Computed values

compound; symmetry; case; theory; remark; result
Si2N2O (disilicon dinitride oxide); #36; migration of the Na interstitial, path: the lowest for long-range travel along one line, charge +1; r2SCAN meta-GGA; not checked against measurements; "barrier height for migration 0.52 eV; activation volume for migration (positive when the barrier increases with pressure) 4.1 Å^3; strain derivative of the migration barrier for biaxial strain in the (001) plane (tensile positive) -51 meV/%; slope of the hopping barrier versus tensile strain for uniaxial loading along [100] 16 meV/%"
initially clean Ir(111) after adsorption of 7.9 Cl atoms per nm²; -; removal of one surface atom as IrCl(g), cell area 0.76 nm²; r²SCAN+rVV10; "not checked against measurements; an upper bound"; energy of removal at the most favourable site found, using surface ligands where any are needed 7.35 eV
bare Pt(111); -; one impact of a neutral 6.8 eV Xe atom, incident at 45° from the normal, on a line that passes 0.88 Å from Pt at the top and 1.29 Å from Pt at the top, slab at 0 K, depths below the host's highest atom, negative above it; r²SCAN molecular dynamics; one trajectory, not a mean; "instantaneous penetration depth of the projectile at 119.5 fs -1.86 Å; instantaneous penetration depth of the projectile at 143 fs -1.96 Å; instantaneous penetration depth of the projectile at 202.8 fs -2.79 Å; instantaneous penetration depth of the projectile at 232.1 fs -3.25 Å; instantaneous penetration depth of the projectile at 261.4 fs -3.70 Å; instantaneous penetration depth of the projectile at 320.4 fs -4.60 Å"
amorphous multicomponent oxide with In, Ga and Zn cations in a mole ratio of 5:1:3; -; "O atom (neighbours Ga at 1.87 Å (which has 3 O), In at 2.14 Å (6 O), In at 2.32 Å (5 O); 3.74 Å from the defect) at an O vacancy holding one H (charge -1; as H on metal; the missing O was bonded to 1 Ga and 2 Zn; nearest metals Zn at 2.0 Å, Zn at 2.0 Å, Ga at 2.1 Å, In at 2.6 Å and Ga at 3.3 Å)"; LAK ΔSCF on r²SCAN geometries; "not checked against measurements; a learned potential made the glass; metals trap two of the electrons, and in HSE06 such forms are almost never as stable as charge +1; without the cell's charged background, about 0.2 eV higher per unit of positive charge"; ΔBE(O 1s) relative to the O mean in the defect-free film -0.45 eV
clean Si(100)-p(2×2) with buckled dimers; -; SiHCl3 adsorbed, in-plane cell area 1.18 nm², pressure of the gas 10 Pa; transition-state theory on HSE06-D3(BJ)//r²SCAN+rVV10; not checked against measurements; log10 of the equilibrium site occupancy (fraction of sites) by the intact molecule at 250 °C, neglecting reactions -6.7
near-interfacial V_Si center in a SiO2-on-Si(110) stack; -; d = 6.7 Å into Si from interface 1, 4 bonded Si neighbours; TASK; "one site in one model; one charge is only metastable; a nearby site is lower; a lower state of another sort isn't counted; the same calculation in HSE06 missed its lab check"; +2/+1 trap level above the silicon valence band edge -0.47 eV
4H-carborundum; #186; complex formed by a vacancy on the Si sublattice and a F interstitial, 4H polytype, charge -1, spin 1, on the hexagonal site of Si, about Cs symmetry, nucleus: Si with 4 C at 1.82 to 1.90 Å, 1.82 Å from the atom with the most spin, mean of 4 alike; DD-PBE0 on HSE06 geometries; the isotropic part lacks core polarization; "Fermi-contact hyperfine coupling a for silicon-29 11.4 MHz; ²⁹Si anisotropic HFCC A_aniso (A∥ = A_iso + 2A_aniso) 0.21 MHz"
amorphous In-Ga-Zn oxide (In:Ga:Zn = 4:1:1); -; O atom (bonded to 1 In and 3 Zn at 1.97 to 2.14 Å), defect-free, quenched sample 1; HSE06 on r²SCAN geometries; "such values missed their lab check; a learned potential made the glass"; ¹⁷O quadrupole coupling C_Q (eQV_zz/h) 1.95 MHz
H adsorbed on clean InP(110), coverage 16.3 nm⁻²; -; removal of one surface atom as InH3(g), cell area 1.47 nm²; rev-vdW-DF2//r²SCAN+rVV10; "not checked against measurements; a rebuilt layer, which a real surface needn't reach; an upper bound"; energy of removal at the most favourable site found, using surface ligands where any are needed 2.99 eV
CuHfSi2; #129; r2SCAN-relaxed structure; r²SCAN + SOC + Boltzmann transport with a constant mean free path; the same calculation in r2SCAN missed its lab check; "Hall carrier concentration n_H at 295 K (from the magnitude of the mean R_H) 1.35 ×10²² cm⁻³; μ_Hall/ℓ (T = 295 K, MFP ℓ in nm) 3.09 cm² V⁻¹ s⁻¹"
gas-phase reaction e + AuCl(PH3) → PH3⁺ + AuCl + 2e; -; -; B2GP-PLYP-D3(BJ)//ωB97X-D3(BJ); not checked against measurements; E_th (thermochemical, 0 K) 12.21 eV
amorphous HfO2 with 6.7 OH per nm²; -; reaction OH* + BuCCH → C6H9* + H2O (BuCCH = 1-hexyne), 1.19 nm² cell, gas at 10 Pa; transition-state theory on optB88-vdW//r²SCAN+rVV10; "r2SCAN+rVV10 missed its lab check on sticking probabilities; one patch of a glass that a learned potential made"; "base-10 logarithm of the per-site net rate in s⁻¹ at 150 °C, assuming no competing reactions -3.7; base-10 logarithm of the per-site net rate in s⁻¹ at 250 °C, assuming no competing reactions -2.4; base-10 logarithm of the per-site net rate in s⁻¹ at 350 °C, assuming no competing reactions -1.6; base-10 logarithm of the per-site net rate in s⁻¹ at 450 °C, assuming no competing reactions -1.1"
a shorted capacitor of tetragonal (P4mm) BaTiO3 (001) between SrO-ended SrRuO3(001) electrodes; -; 17 cation planes thick, ending in TiO2, cubic perovskite SrRuO3 strained to fit the film, abrupt single-domain model, with Hf in place of all the outermost cations at its top interface; TASK on r²SCAN+rVV10 geometries; not checked against measurements; difference in average electron barrier height of the two interfaces (polarization up minus down) 0.10 eV
am-Al2O3 with a surface F concentration of 7.2 at./nm²; -; N atom (bonded to 2 C, and to Al of the surface) of intact adsorbed pyridine, θ = 0.90 nm⁻²; PBEsol ΔSCF on r²SCAN+rVV10 geometries; "not checked against measurements; one small patch, and a learned potential made the glass; the surface is metastable, as it has a lower form"; core-level N 1s binding-energy shift (relative to N bonded to 2 C in gaseous pyridine) 2.11 eV
amorphous phase of InGaZnO4 (270 K/ps quench); -; "Ga atom (bonded to 4 O; 3.00 Å from the defect) at interstitial H (charge -1; as H on metal; nearest metals Zn at 1.7 Å, In at 1.9 Å, Zn at 2.6 Å, Ga at 2.8 Å and Ga at 3.0 Å)"; LAK on r²SCAN geometries; "such values missed their lab check; a learned potential made the glass; usually not the lowest form at this charge"; C_Q (e²qQ/h) of ⁷¹Ga 19.5 MHz
gaseous SiMe3(NH2); -; name: aminotrimethylsilane; ωB97M-V//ωB97X-D3(BJ); -; "proportion of N 2p character in the vertically ionised molecular orbital 65 %; proportion of C 2p character in the vertically ionised molecular orbital 26 %; hole-orbital RMS radius (vertical ionisation) 1.8 Å"
C* on Si-terminated IrSi(011) (lattice axes b < a < c); -; -; rev-vdW-DF2; -; "d_min(C–Si), adsorbate C to surface Si 1.85 Å; d_min(C–Ir), adsorbate C to surface Ir 2.17 Å"
amorphous multicomponent oxide with In, Ga and Zn cations in a mole ratio of 2:1:2; -; "In atom (neighbours O at 2.03, 2.19, 2.23, 2.33 and 2.42 Å; H at 1.88 Å; nearest metal Ga at 2.96 Å; 1.88 Å from the defect) at an O vacancy holding one H (charge -1; as H on metal; the missing O was bonded to 3 In and 1 Ga; nearest metals Ga at 1.6 Å, In at 2.2 Å, In at 2.4 Å, In at 2.5 Å and Ga at 3.4 Å)"; r2SCAN meta-GGA; "such values missed their lab check, which had only other elements; a learned potential made the glass; the structure isn't a minimum in HSE06; it may ionize in a larger cell; metals trap two of the electrons, and in HSE06 such forms are almost never as stable as charge +1"; "¹¹⁵In quadrupolar coupling constant C_Q -177 MHz; electric-field-gradient (EFG) asymmetry η 0.50"
amorphous multicomponent oxide with In, Ga and Zn cations in a mole ratio of 1:2:1; -; "H atom (of a hydroxyl; nearest O at 0.971 and 2.02 Å; its O has Ga at 1.92 Å (which has 5 O), Zn at 2.07 Å (5 O)) at interstitial H (charge -1; as a hydroxyl; nearest metals Ga at 2.4 Å, Zn at 2.5 Å, Zn at 2.5 Å, In at 2.6 Å and Ga at 2.8 Å)"; LAK on r²SCAN geometries; "such values missed their lab check, which had only other elements; a learned potential made the glass; metals trap two of the electrons, and in HSE06 such forms are almost never as stable as charge +1"; "C_Q(²H) 0.272 MHz; electric-field-gradient (EFG) asymmetry η 0.08"
the second transition state in the aqueous cleavage of the Si-O bond of Si(OSiH3)2(OH)-OSiH3 (a cluster model of SiO2) by NH2OH (by its O); -; "3 further explicit waters, etchant at 1 mol/L, associative path; at this point: H transfer"; ωB97M-V/SMD//B3LYP-D4; -; "Wiberg index of the scissile Si–O bond to the leaving group 0.44; IAO charge on the central Si atom 1.85 e; partial charge on the leaving oxygen from intrinsic atomic orbital analysis -0.88 e"
thermal ALD of Mo on Mo(110) from MoO2Br2, then CH3OH; -; doses: 10 Pa for 2 s then 100 Pa for 10 s, with 5 s purges; a mean-field microkinetic model on r²SCAN+rVV10//rev-vdW-DF2 (worse than guessing on published processes); "this model missed its lab check; saturation is unsure, as dense layers rebuild the surface; no growth of Mo, with solid MoBr2 favoured; that may be false, as this functional puts deposition too far uphill"; net Mo growth per cycle at 100 °C 0.00 atoms/nm²
cleavage of the Si–N bond in the silicon nitride model cluster Si(OH)3-NHSiH3 by aqueous OH⁻ in the presence of N(CH3)4⁺; -; 1 M pre-complexed etchant, +3 explicit H2O, associative route; LC-ωPBE-D3(BJ)/SMD//B3LYP-D4; "this method missed its lab check; the change with temperature is unreliable; ωB97M-V's Si-N barriers are far below those from measured etch rates"; per-bond log10 TST rate (rate in s⁻¹) for 1 M preassociated etchant at T = 80 °C 3.9
gaseous SeO2Cl; -; name: chlorodioxoselenium; ωB97M-V//ωB97X-D3(BJ); spin-contaminated; "proportion of O 2p character in the vertically ionised molecular orbital 63 %; proportion of Cl 3p character in the vertically ionised molecular orbital 14 %; proportion of Se 4p character in the vertically ionised molecular orbital 10 %; proportion of Se 4s character in the vertically ionised molecular orbital 10 %; hole-orbital RMS radius (vertical ionisation) 1.7 Å"
clean Ge(111)-2×2 with adatoms; -; "reaction SiHCl3(g) → SiHCl2* + Cl* (dissociative adsorption; SiHCl2 goes to the Ge adatom and Cl to the Ge rest atom) at an adatom and the nearest rest atom (bare Ge and bare Ge), 1.66 nm² cell"; r²SCAN+rVV10; -; "ΔZPE‡ (transition state minus adsorbed state) -0.02 eV; ΔZPE of the transition state relative to the separated reactants -0.01 eV; zero-point vibrational contribution to ΔE_ads in the pre-reaction state 0.01 eV; zero-point correction to ΔE_rxn, from the separated reactants to the product 0.01 eV"
amorphous In-Ga-Zn oxide (In:Ga:Zn = 3:1:2); -; 96 O atoms, defect-free, quenched sample 7; LAK on r²SCAN geometries; "such values missed their lab check; a learned potential made the glass"; "site-averaged absolute value of C_Q for ¹⁷O (all O sites) 2.88 MHz; average magnitude of C_Q(¹⁷O) for the 29 O atoms bonded to 3 metals 3.95 MHz; average magnitude of C_Q(¹⁷O) for the 67 O atoms bonded to 4 metals 2.41 MHz"
the gas-phase insertion NbI5 + SiH2 → Nb(SiH2I)I4; -; -; ωB97X-D3(BJ); the bond is only partly broken in the product; "d(Nb–I) of the broken bond in the product 3.03 Å; residual Nb···I Mayer bond order in the product after cleavage of that bond 0.50; d(Nb–Si) of the new bond in the product 2.55 Å; MBO of the newly formed Nb–Si bond in the product 0.91; d(Si–I) of the new bond in the product 2.45 Å; MBO of the newly formed Si–I bond in the product 0.96"
a free-standing (-111) film of 6 cation layers cut from monoclinic (P21/c) HfO2; -; bare, doped with 1 Ca for Hf and 1 O vacancy per 44 Å² cell, dopants in the outermost cation layer; r²SCAN on r²SCAN+rVV10 geometries; not checked against measurements; "solution energy (taking up rock-salt CaO and giving off monoclinic HfO2) -0.648 eV per Ca; change in E_vac(dopant side) − E_vac(far side) due to doping -0.91 eV"
gas-phase fragmentation of the BHI2⁻ anion to I⁻ and neutral BHI; -; -; ωB97M-V//ωB97X-D3(BJ); not checked against measurements; 0 K dissociation energy 1.52 eV
Hf(NMe2)4 adsorbed on fluorinated bixbyite In2O3(111), with 3.4 bridging F per nm²; -; coverage 0.56 per nm², intact; r²SCAN+rVV10; a bond of the surface opens; "energy cost of deforming the surface to its adsorbed geometry 1.67 eV; deformation energy of the adsorbate 2.68 eV; adsorbate-slab interaction energy, excluding deformation energies -7.51 eV; non-local dispersion part of the adsorption energy -1.19 eV"
gaseous ScH⁻; -; doublet, anion of: scandium monohydride; ωB97X-D3(BJ); -; "zero-point vibrational energy (ZPVE) 0.074 eV; harmonic vibrational frequency 1200 1/cm"
organosilicate glass (SiCOH) with CH3/Si = 1 (Si22C22O33H66 model); -; reaction Si-CH3 + H2O → Si-OH + CH4 of one molecule with one Si-CH3 bond, site-averaged over 3 representative bonds; r²SCAN on r²SCAN+rVV10 geometries; "barely checked against measurements; the glass is a bond-switching model; probably about 0.2 eV too low, to judge by coupled cluster on molecules"; "transition-state energy relative to the gas-phase molecule and pristine glass 1.96 eV; activation energy E_a from the lowest-energy pre-reaction state at the bond 2.12 eV"
SiBr4 adsorbed on the (10-12) facet of TaSi2 with Si as the terminating layer; -; -; optB88-vdW//rev-vdW-DF2; the same calculation in rev-vdW-DF2 missed its lab check; "chemisorption or physisorption energy (negative if bound) -0.64 eV; formation energy E_f with respect to gaseous HBr, SiH4 and H2 -3.73 eV"